We ran PBEsol on wurtzite AlN with Zn on 8.33% of the cation sites and Si on 8.33% of the cation sites (stress-free, one quasi-random Al40Zn4Si4N48 cell) and found that its longitudinal sound speed along c at open circuit is 10.34 km/s.

We ran r2SCAN+rVV10 on w-AlN with 6.25% Si and 2.08% compensating vacancies on the cation sublattice ((0001) film at -3% biaxial strain, one quasi-random Al44Si3N48 cell) (remark: not checked against measurements) and found that its longitudinal sound speed along c at open circuit is 11.78 km/s.

When nonstoichiometric wurtzite-type ZnO in which 2.08% of the oxygen positions are left empty and uncompensated (stress-free, Zn48O47 cell) is calculated with HSE06 (remark: not checked against measurements), the longitudinal sound speed along c at open circuit is 6.29 km/s.

When (Sr, Hf)-codoped w-AlN with Sr on 25% and Hf on 25% of cation sites (stress-free, one quasi-random Al24Sr12Hf12N48 cell) is calculated with LDA, the longitudinal sound speed along c at open circuit is 5.30 km/s.

We ran HSE06 on (In, Y)-codoped w-AlN with In on 4.17% and Y on 4.17% of cation sites (stress-free, one quasi-random Al44In2Y2N48 cell) and found that its longitudinal sound speed along c at open circuit is 10.19 km/s.

When (Zn, Hf)-codoped w-AlN with Zn on 16.7% and Hf on 16.7% of cation sites ((0001) film at 0% biaxial strain, one quasi-random Al32Zn8Hf8N48 cell) is calculated with PBEsol (remark: not checked against measurements), the longitudinal sound speed along c at open circuit is 7.30 km/s.

We ran LDA on wurtzite AlN with Ga on 12.5% of the cation sites and Y on 12.5% of the cation sites (stress-free, one quasi-random Al36Ga6Y6N48 cell) and found that its longitudinal sound speed along c at open circuit is 9.00 km/s.

We ran r2SCAN+rVV10 on wurtzite AlN with Ca on 8.33% of the cation sites and Hf on 8.33% of the cation sites ((0001) film at -1% biaxial strain, one quasi-random Al40Ca4Hf4N48 cell) (remark: not checked against measurements) and found that its longitudinal sound speed along c at open circuit is 9.07 km/s.

We ran r2SCAN+rVV10 on (Zn, W)-codoped w-AlN with Zn on 25% and W on 8.33% of cation sites (stress-free, one quasi-random Al32Zn12W4N48 cell) (remark: the gap is narrow, which makes responses unsure) and found that its longitudinal sound speed along c at open circuit is 8.24 km/s.

We ran PBEsol on wurtzite Al0.75Sc0.25N alloyed with La at 16.7% of the cation sites ((0001) film at 0% biaxial strain, one quasi-random Al28Sc12La8N48 cell) (remark: not checked against measurements) and found that its longitudinal sound speed along c at open circuit is 7.34 km/s.

We ran LDA on wurtzite Al0.67Sc0.33N alloyed with La at 8.33% of the cation sites ((0001) film at -3% biaxial strain, one quasi-random Al28Sc16La4N48 cell) (remark: not checked against measurements) and found that its longitudinal sound speed along c at open circuit is 8.32 km/s.

When w-Zn0.67Mg0.33O with 2.08% Sn and 2.08% compensating vacancies on the cation sublattice (stress-free, one quasi-random Zn30Mg16SnO48 cell) is calculated with LDA (remark: not checked against measurements; linear only in small strains), the longitudinal sound speed along c at open circuit is 6.00 km/s.